formula  space group  system  method  remark  result
amorphous Ga2O3  -  Ga atom (neighbours O at 1.80, 1.84 and 1.90 Å; nearest metal Ga at 2.61 Å; 3.78 Å from the defect) at an O vacancy holding one H (charge 0; as H on metal; the missing O was bonded to 3 Ga; nearest metals Ga at 1.7 Å, Ga at 1.8 Å, Ga at 2.4 Å, Ga at 3.0 Å and Ga at 3.2 Å)  HSE06 on r²SCAN geometries  not checked against measurements; a learned potential made the glass; this method's Ga and In couplings were 30 to 70% too small in two measured radicals; the isotropic part lacks core polarization; this form is never the stable one in HSE06  ⁶⁹Ga isotropic hyperfine coupling constant 1184 MHz; principal ⁶⁹Ga hyperfine coupling constant of smallest magnitude 1118 MHz; intermediate-magnitude ⁶⁹Ga A-tensor principal component 1124 MHz; largest-magnitude ⁶⁹Ga A-tensor principal component 1309 MHz
one W atom on free-standing monolayer graphene with a pore from four removed atoms (one C and its three nearest neighbours) edged by 6 atoms each bearing one H  -  -  HSE06+rVV10 on r²SCAN+rVV10 geometries  not checked against measurements; a trap on the path costs more to leave; leaving the opening costs more  E_b for penetration through the sheet, from the landing site 0.71 eV
GaInO4Zn  P2/m  H_i–O_i complex, no cation disorder, net spin moment 0 μB in charge state +1 and 1 μB in charge state 0, charge state +1 being a metastable configuration  HISS  a lower electronic state was found; one charge is never the lowest (negative U); one vibration describes it poorly; such barriers missed their lab check, and real ones can be far lower  ΔE_b for hole capture, q = 0 (classical, from potential energy curves along the configuration coordinate) 0.34 eV
Si nitride Si-N bond cleavage by F⁻ (Si(OH)3-NH2 cluster, water as solvent)  -  1 further explicit water, etchant at 1 mol/L, associative path  ωB97M-V/SMD//B3LYP-D4  this method missed its lab check; with so few waters the separated reactants lie too high, so the etchant seems too reactive; ωB97M-V's Si-N barriers are far below those from measured etch rates  gas-phase electronic contribution to ΔG‡ at 25 °C 13.2 kJ/mol; contribution of implicit solvation to the free energy of activation at 25 °C 10.4 kJ/mol; ZPE contribution to ΔG‡ at 25 °C -2.9 kJ/mol; thermal enthalpy contribution to ΔG‡ at 25 °C -3.6 kJ/mol; −TΔS contribution to ΔG‡ at 25 °C 7.6 kJ/mol